Calculated properties

Al4 Fe5 Si1 [C2/m, no. 12], (113) surface by r2SCAN → γ_surf 1.63 J m⁻²
Ag3Au7 [C2/m], (510) surface by r2SCAN → γ_surf 0.90 J m⁻²
skutterudite RhAs₃, (100) surface by r2SCAN+rVV10 → γ_surf 1.32 J m⁻²
ordered CdSnSb₀.₅P₁.₅ [C2, no. 5], (100) surface by r2SCAN+rVV10 → γ_surf 0.71 J m⁻²
C15 HfNi₂, (211) surface, no spin by PBEsol → γ_surf 2.41 J m⁻²
Ge1 Hf3 [P4₂/n, no. 86], (111) surface by r2SCAN+rVV10 → γ_surf 2.26 J m⁻²
MgZnSn [P63mc], (10-12) surface by r2SCAN → γ_surf 0.70 J m⁻²
RbCa2Ta3O10 [P4/mmm], (001) surface by r2SCAN → γ_surf 0.26 J m⁻²
Gd3TlO [Pm-3m], (221) surface by r2SCAN+rVV10 → γ_surf 1.33 J m⁻²
ordered Cd₀.₅Zn₀.₅SiAs₂ [I-4, no. 82], (102) surface by r2SCAN → γ_surf 0.71 J m⁻²
Sr3N2 [Ia-3], (110) surface by r2SCAN (remark: may be polar) → γ_surf 0.71 J m⁻²
Ca1 Co1 O1 Te1 [P6₃mc, no. 186], (10-11) surface by r2SCAN+U (remark: may be polar) → γ_surf 0.56 J m⁻²
ZrTiTe4 [P2/m], (001) surface by vdW-DF3-opt2 → γ_surf 0.23 J m⁻²
Al4 W11 [P-1, no. 2], (10-1) surface by r2SCAN → γ_surf 2.74 J m⁻²
ordered Sr₀.₅Ca₀.₅TiO₃ [Cmcm, no. 63], (001) surface by r2SCAN → γ_surf 1.21 J m⁻²
As2 Cd1 [Pna2₁, no. 33], (201) surface by r2SCAN+rVV10 → γ_surf 0.61 J m⁻²